## tetragonal ZnF2(100)/tetragonal PbF4(001) stack
r2SCAN+rVV10 with HSE06 band edges results
valence-band edge of ZnF2 above that of PbF4: 0.473 eV
conduction-band edge of ZnF2 above that of PbF4: 2.87 eV

## trigonal SrMg2N2(10-11)/trigonal CaMg2N2(10-11) stack, lattice match 3
r2SCAN+rVV10 with HSE06 band edges results
valence-band edge of SrMg2N2 above that of CaMg2N2: 0.103 eV
conduction-band edge of SrMg2N2 above that of CaMg2N2: -0.258 eV

## cubic K2O(110)/cubic Cu3TaS4(110) stack
r2SCAN+rVV10 with HSE06 band edges results
valence-band edge of K2O above that of Cu3TaS4: 1.16 eV
conduction-band edge of K2O above that of Cu3TaS4: 1.53 eV

## Mg7Zn8In5N5S15 [Pmc21], (100) surface
r2SCAN results
surface energy σ: 0.50 J/m²